Calculated properties

We ran r2SCAN on monoclinic CsH2PO4 (cesium dihydrogen phosphate) (P2_1/m, #11) (-4.5% uniaxial deformation along [001], cell otherwise fixed) and found that its wavenumber of the lowest-lying optical phonon at the Brillouin zone centre (negative if imaginary) is -735.7 cm-1, its orientationally averaged electronic relative permittivity εr,∞ is 2.398 and its static refractive index n(0) averaged over directions is 1.548. Measurements on unstrained CsH2PO4 (P21/m) find a refractive index of 1.524 (at 589 nm, greatest principal value, optical microscopy).
When orthorhombic Ta3SbO10 (Pmm2, #25) is calculated with PET-OMat-S (machine-learned potential), the wavenumber of the lowest-lying optical phonon at the Brillouin zone centre (negative if imaginary) is 45.99 cm-1.
When hcp nickel (+1.6% uniaxial deformation along [1-100], cell otherwise fixed) is calculated with MEAM (force field), the wavenumber of the lowest-lying optical phonon at the Brillouin zone centre (negative if imaginary) is 155.6 cm-1.
We ran r2SCAN on tetragonal In2O3 (indium(III) oxide) (P-4m2, #115) and found that its wavenumber of the lowest-lying optical phonon at the Brillouin zone centre (negative if imaginary) is -105.3 cm-1.